First-principles data

1. C17H19ClN2Ti (space group P-1, triclinic): r2SCAN+rVV10 energy spacing of the two uppermost valence bands 0.17 eV
2. LaAg2BiO2S2 (space group P4mm, tetragonal): DFT (r2SCAN) energy spacing of the two uppermost valence bands 0.00 eV
3. Cs2KCdF5 (space group Immm): DFT (r2SCAN) energy spacing of the two uppermost valence bands 0.10 eV
4. KSb2O4(PO4) (space group C2/c): DFT (r2SCAN) energy spacing of the two uppermost valence bands 0.00 eV
5. Rb5AuI4 (space group I4/mmm): r2SCAN+rVV10 energy spacing of the two uppermost valence bands 0.59 eV
6. RbTaF6 (rubidium tantalum fluoride) (space group R-3, rhombohedral): DFT (r2SCAN) energy spacing of the two uppermost valence bands 0.00 eV
7. CaBi2SnO6 (calcium bismuth tin oxide) (space group R3, rhombohedral): DFT (r2SCAN) energy spacing of the two uppermost valence bands 0.18 eV
8. SiO2 (space group I4/mcm, tetragonal): DFT (r2SCAN) energy spacing of the two uppermost valence bands 0.00 eV
9. GaAl3P4 (gallium aluminum phosphide) (space group P-43m, cubic): DFT (r2SCAN) energy spacing of the two uppermost valence bands 0.00 eV
10. C10H8CdClN3S (space group P-1): r2SCAN+rVV10 energy spacing of the two uppermost valence bands 0.00 eV
11. BaWN3 (space group C2): DFT (r2SCAN) energy spacing of the two uppermost valence bands 0.33 eV
12. Li3Ge2Cl7 (space group Cmc21, orthorhombic): DFT (r2SCAN) energy spacing of the two uppermost valence bands 0.09 eV
13. Cs3Tl3GeBr8 (space group R-3m, rhombohedral): r2SCAN+rVV10 energy spacing of the two uppermost valence bands 0.10 eV
14. AlNbCl8 (aluminum niobium chloride) (space group Cmcm, orthorhombic): r2SCAN+rVV10 energy spacing of the two uppermost valence bands 0.03 eV
15. Cs-Rb-Ag-Bi compound Cs2RbAg3Bi2 (space group R-3m, rhombohedral): r2SCAN+rVV10 energy spacing of the two uppermost valence bands 0.10 eV
16. LiAc2SbO6 (space group C2/m, monoclinic): DFT (r2SCAN) energy spacing of the two uppermost valence bands 0.17 eV
17. Nd3S2Br5 (space group Pnma, orthorhombic): r2SCAN+rVV10 energy spacing of the two uppermost valence bands 0.00 eV
18. Li6NBr3 (space group Ibca, orthorhombic): DFT (r2SCAN) energy spacing of the two uppermost valence bands 0.00 eV
19. NaLi2Cl3 (sodium lithium chloride) (space group I4/mmm, tetragonal): DFT (r2SCAN) energy spacing of the two uppermost valence bands 0.00 eV
20. AgPt2S3 (silver platinum sulfide) (space group P-3m1, trigonal): DFT (r2SCAN) energy spacing of the two uppermost valence bands 0.35 eV
21. C12H10Cl2N2O4Pd (space group P-1): r2SCAN+rVV10 energy spacing of the two uppermost valence bands 0.44 eV
22. CsSb2F7 (space group C2/c, monoclinic): DFT (r2SCAN) energy spacing of the two uppermost valence bands 0.31 eV
23. LiCuBr2 (space group I-42d): DFT (r2SCAN) energy spacing of the two uppermost valence bands 0.01 eV
24. SnSeS (space group P63mc, hexagonal): r2SCAN+rVV10 energy spacing of the two uppermost valence bands 0.00 eV